Computed values

hydroxylated monoclinic HfO2 (-111) facet with 2.3 terminal OH and 2.3 μ-OH groups per nm², surface O atom (bonded to Hf, and to Hf of the adsorbate; accepting an H bond from O; level with the adsorbate-free surface's top heavy atom) beside the adsorbed product of the step O-H* + HfCp2Cl2 → O-Hf(C5H5)2Cl* + HCl, adsorbate coverage of 0.76 per nm² by HSE06 ΔSCF on r2SCAN+rVV10 geometries (remark: its lab check passed, but had no case like this; the product may have lower forms) → binding energy Eb of the oxygen 1s level with respect to the vacuum level of the surface without adsorbates (calibrated to one measured line) 534.75 eV, O 1s CLS relative to the substrate component -0.44 eV
surface-hydroxylated (0001) α-Al2O3 (areal density of bridging OH = 15.3 nm⁻²), surface O atom (bonded to H and 2 Al, and to Ti of the adsorbate; 0.1 Å above the adsorbate-free surface's top heavy atom; one of 2 alike) beside the adsorbed product of the step O-H* + Ti(OiPr)4 → O-Ti(OiPr)3* + iPrOH, adsorbate coverage of 0.73 per nm² by r2SCAN ΔSCF on r2SCAN+rVV10 geometries (remark: its lab check passed, but had no case like this; the product may have lower forms) → binding energy Eb of the oxygen 1s level with respect to the vacuum level of the surface without adsorbates (calibrated to one measured line) 536.03 eV, O 1s CLS relative to the substrate component 1.79 eV, initial-state contribution to the O 1s core-level shift relative to the substrate peak 1.36 eV, final-state contribution to the O 1s core-level shift relative to the substrate peak 0.43 eV
OH-terminated α-cristobalite SiO2(101) bearing 4.9 single Si–OH groups per square nanometer, surface O atom (bonded to Si, and to Si of the adsorbate; level with the adsorbate-free surface's top heavy atom) beside the adsorbed product of the step O-SiMe2(NMe2)* + N2H4 → O-SiMe2(NHNH2)* + HNMe2 (earlier: SiMe2(NMe2)2 binds at O-H and loses NMe2 as HNMe2), adsorbate coverage of 0.61 per nm² by r2SCAN ΔSCF on r2SCAN+rVV10 geometries (remark: its lab check passed, but had no case like this; the product may have lower forms) → binding energy Eb of the oxygen 1s level with respect to the vacuum level of the surface without adsorbates (calibrated to one measured line) 537.55 eV, O 1s CLS relative to the substrate component -0.43 eV, initial-state contribution to the O 1s core-level shift relative to the substrate peak -0.37 eV, final-state contribution to the O 1s core-level shift relative to the substrate peak -0.06 eV
hydroxyl-covered wurtzite-type ZnO(0001) bearing 5.6 bridge-bonded OH groups per square nanometer, surface O atom (bonded to H and Zn, and to Ga of the adsorbate; donating an H bond to O; 0.4 Å above the adsorbate-free surface's top heavy atom) beside the adsorbed product of the step O-H* + GaMe3 → O-GaMe2* + CH4, adsorbate coverage of 0.92 per nm² by r2SCAN ΔSCF on r2SCAN+rVV10 geometries (remark: its lab check passed, but had no case like this; the slab has an unscreened polarization field; the slab's own field lowers the top's lines by roughly 0.2 eV against the substrate's; the product may have lower forms) → binding energy Eb of the oxygen 1s level with respect to the vacuum level of the surface without adsorbates (calibrated to one measured line) 534.46 eV, O 1s CLS relative to the substrate component 1.18 eV, initial-state contribution to the O 1s core-level shift relative to the substrate peak 0.11 eV
Ir(111)-(2×2)-O (θ = 1/4, fcc sites), surface O atom (bonded to Ir, and to C and Mo of the adsorbate; 0.9 Å above the adsorbate-free surface's top heavy atom) beside intact adsorbed Mo(CO)6, adsorbate coverage of 0.98 per nm² by RPBE ΔSCF on r2SCAN+rVV10 geometries (remark: its lab check passed, but had no case like this; partly dissociated, with a bond stretched by over 18%; at best metastable, as a reacted form is lower; a bond of the surface opens) → binding energy of the O 1s photoemission line (zero at the Fermi level, calibrated using one measured line) 532.00 eV
TiN(001)/m-HfO2(010)/TiN(001) stack with 7.5 extra O atoms per nm², O atom (bonded to 1 Al at 1.87 Å and 3 Hf at 2.18 to 2.21 Å; bonded to the added Al; 4.4 Å into the monoclinic HfO2(010) from the electrode's outer plane) at Al on Hf's site (3.4 Å into the monoclinic HfO2(010) from the electrode's outer plane) in a stack by r2SCAN ΔSCF (remark: atoms' shifts narrowly missed their lab check; one small model of the interface; the oxide's binding energies are probably too high) → oxygen 1s photoelectron binding energy Eb below the Fermi level, calibrated to one experimental reference line 531.08 eV
Cu(111) (clean surface), O atom (bonded to N, and to Cu of the surface; one of 2 alike) of intact adsorbed NO2, adsorbate coverage of 1.14 per nm² by RPBE ΔSCF on r2SCAN+rVV10 geometries → binding energy of the O 1s photoemission line (zero at the Fermi level, calibrated using one measured line) 531.55 eV
amorphous InGaZnO4 with 6.9 OH per nm², O atom (in CO; bonded to C, and to Zn of the surface) of reacted CO (turned into CHO2 (with OH from the slab, on In and Zn)), coverage 0.86 per nm² by PBEsol ΔSCF on r2SCAN+rVV10 geometries (remark: its lab check passed, but had no case like this; one small patch, and a learned potential made the glass; the surface is metastable, as it has a lower form; other products may be lower) → binding energy Eb of the oxygen 1s level with respect to the vacuum level of the surface without adsorbates (calibrated to one measured line) 537.25 eV, O 1s CLS relative to the substrate component 2.60 eV
bare rutile-phase SnO2 (110) substrate, surface O atom (bonded to 2 Sn, and to Hf of the adsorbate; 0.1 Å below the adsorbate-free surface's top heavy atom; one of 2 alike) beside the adsorbed product of the step HfCl4 → HfCl3* + Cl*, adsorbate coverage of 0.78 per nm² by HSE06 ΔSCF on r2SCAN+rVV10 geometries (remark: its lab check passed, but had no case like this; the product may have lower forms) → binding energy Eb of the oxygen 1s level with respect to the vacuum level of the surface without adsorbates (calibrated to one measured line) 536.99 eV, O 1s CLS relative to the substrate component -0.01 eV
W(110) (clean surface), O atom (bonded to H and C, and to W of the surface) of intact adsorbed acetic acid, adsorbate coverage of 0.88 per nm² by r2SCAN ΔSCF on r2SCAN+rVV10 geometries (remark: its lab check passed, but had no case like this; at best metastable, as a reacted form is lower) → binding energy of the O 1s photoemission line (zero at the Fermi level, calibrated using one measured line) 533.34 eV
bare Si(100) slab with p(2×2) dimer buckling, O atom (in C5O5W; bonded to C; O-C 1.15 Å; one of 3 alike) of reacted W(CO)6 (split into C5O5W (on Si) and CO (on Si)), adsorbate coverage of 0.85 per nm² by r2SCAN ΔSCF on r2SCAN+rVV10 geometries (remark: its lab check passed, but had no case like this; other products may be lower) → binding energy Eb of the oxygen 1s level with respect to the vacuum level of the surface without adsorbates (calibrated to one measured line) 538.24 eV
bare TiN(100) surface, O atom (bonded to C, and to Ti of the surface; O-C 1.17 Å, O-surface Ti 2.45 Å; one of 3 alike) of intact adsorbed W(CO)6, adsorbate coverage of 0.86 per nm² by r2SCAN ΔSCF on r2SCAN+rVV10 geometries (remark: its lab check passed, but had no case like this) → binding energy of the O 1s photoemission line (zero at the Fermi level, calibrated using one measured line) 533.34 eV
Ru(0001) (clean surface), O atom (bonded to C and Hf, and to Ru of the surface; one of 3 alike) of intact adsorbed Hf(OMe)4, adsorbate coverage of 0.99 per nm² by r2SCAN ΔSCF on r2SCAN+rVV10 geometries (remark: its lab check passed, but had no case like this) → binding energy of the O 1s photoemission line (zero at the Fermi level, calibrated using one measured line) 531.11 eV
hydroxylated monoclinic ZrO2(-111) surface (4.5 bridging OH/nm²), surface O atom (bonded to 3 Zr, and to Si of the adsorbate; 0.8 Å below the adsorbate-free surface's top heavy atom) beside reacted SiHCl3 (split into Cl2HSi (on O and Zr) and Cl (on Zr)), adsorbate coverage of 0.75 per nm² by HSE06 ΔSCF on r2SCAN+rVV10 geometries (remark: its lab check passed, but had no case like this; other products may be lower) → binding energy Eb of the oxygen 1s level with respect to the vacuum level of the surface without adsorbates (calibrated to one measured line) 535.37 eV, O 1s CLS relative to the substrate component 0.73 eV